Simulation summary

Within DFT-PBE, Sc2F3Cl3 (P-6m2) (remark: doubtful: it includes the strain energy of another functional's geometry) is found to have a formation energy of -2.40 eV/atom.
Within DFT-PBE, a sheet of ReMoTe4 is found to have a formation energy of -0.13 eV/atom.